Simulation summary

polar Pca2₁ HfO₂ containing Al on 6.25% of cation sites together with compensating O-site vacancies on 1.56% of O sites, (001) film, εxx = εyy = +1%, single SQS cell (Hf₃₀Al₂O₆₃)
functional: r²SCAN+rVV10
volume per cation: 33.32 Å³
d_polar, anion average, referenced to fluorite sites: 0.229 Å
(σxx + σyy)/2 with z along the plane normal, tensile positive: 4.2 GPa

zinc blende AlN with Mg on 4.17% of the cation sites and O on 4.17% of the anion sites, stress-free, one quasi-random Al46Mg2N46O2 cell
functional: r²SCAN+rVV10
volume per cation: 20.93 Å³

vacancy-compensated antipolar Pbca-ZrO₂ (3.12 cation% La, 3.12 cation% Gd, 1.56% of O sites vacant), fully relaxed, single Zr₃₀LaGdO₆₃ SQS
functional: r²SCAN+rVV10
volume per cation: 34.16 Å³

polar Pca2₁ ZrO₂ containing Y on 6.25% of cation sites together with compensating O-site vacancies on 1.56% of O sites, (111) thin film, 0% epitaxial strain, one Zr₃₀Y₂O₆₃ SQS supercell, lowest unconstrained path found for ferroelectric switching of 32 f.u.
functional: r²SCAN+rVV10
VTS per cation: 34.21 Å³
computed Eg (at the transition state): 4.13 eV

polar Pca2₁ Hf₀.₅Zr₀.₅O₂ containing Cd on 6.25% of cation sites together with compensating O-site vacancies on 3.12% of O sites, fully relaxed, single Hf₁₅Zr₁₅Cd₂O₆₂ SQS
functional: r²SCAN+rVV10
volume per cation: 33.74 Å³
d_polar, anion average, referenced to fluorite sites: 0.273 Å

boron-doped GaN, hexagonal BN-like polymorph with planarity enforced, 25% cation-site doping, fully relaxed, single Ga₃₆B₁₂N₄₈ SQS
functional: r²SCAN+rVV10
volume per cation: 21.20 Å³
ratio of lattice constants c/a: 1.709

tetragonal (P42/nmc) HfO2 with Sn on 3.12% of the cation sites and uncompensated vacancies on 3.12% of the O sites, stress-free, one quasi-random Hf31SnO62 cell
functional: r²SCAN+rVV10
volume per cation: 33.08 Å³

polar Pca2₁ HfO₂ containing Fe on 18.8% of cation sites together with compensating O-site vacancies on 4.69% of O sites, fully relaxed, single Hf₂₆Fe₆O₆₁ SQS
functional: r²SCAN+rVV10
volume per cation: 32.58 Å³
d_polar, anion average, referenced to fluorite sites: 0.227 Å
M_tot per cell (spin only, FM start): 30 μB

Y,Nb co-doped antipolar orthorhombic Pbca HfO₂ with 3.12% Y and 3.12% Nb on the cation sites, fully relaxed, single Hf₃₀YNbO₆₄ SQS
functional: r²SCAN+rVV10
volume per cation: 32.98 Å³

wurtzite GaN with Sr on 4.17% of the cation sites and Ti on 4.17% of the cation sites, stress-free, one quasi-random Ga44Sr2Ti2N48 cell
functional: r²SCAN+rVV10
volume per cation: 23.31 Å³
ratio of lattice constants c/a: 1.621
average internal parameter u: 0.3777

polar orthorhombic (Pca21) HfO2, (001) film at +2% biaxial strain
functional: r²SCAN+rVV10
volume per cation: 34.05 Å³
d_polar, anion average, referenced to fluorite sites: 0.266 Å
(σxx + σyy)/2 with z along the plane normal, tensile positive: 8.9 GPa

polar orthorhombic (Pca21) HfO2 with Dy on 12.5% of the cation sites and compensating vacancies on 3.12% of the O sites, stress-free, one quasi-random Hf28Dy4O62 cell
functional: r²SCAN+rVV10
volume per cation: 33.92 Å³
d_polar, anion average, referenced to fluorite sites: 0.243 Å

Ce-substituted Pca2₁ ZrO₂, 6.25% of cation sites, zero stress, one Zr₃₀Ce₂O₆₄ SQS supercell, coherent switching, oxygen moving across the cation planes, Pbcm pathway
functional: r²SCAN+rVV10
VTS per cation: 33.50 Å³
computed Eg (at the transition state): 2.46 eV

polar orthorhombic (Pca21) ZrO2 with Cr on 12.5% of the cation sites and compensating vacancies on 3.12% of the O sites, stress-free, one quasi-random Zr28Cr4O62 cell
functional: r²SCAN+rVV10
volume per cation: 33.44 Å³
d_polar, anion average, referenced to fluorite sites: 0.239 Å
M_tot per cell (spin only, FM start): 12 μB

polar Pca2₁ orthorhombic ZrO₂, (111) thin film, 0% biaxial misfit strain, collective polarization reversal with O²⁻ moving across the cation layers, via space group Pbcm
functional: r²SCAN+rVV10
VTS per cation: 33.28 Å³
computed Eg (at the transition state): 4.50 eV

strontium-doped tetragonal ZrO₂ (space group P42/nmc) with Sr on 3.12% of its cation sites and compensating vacancies on 1.56% of its O sites, fully relaxed, single Zr₃₁SrO₆₃ SQS
functional: r²SCAN+rVV10
volume per cation: 33.82 Å³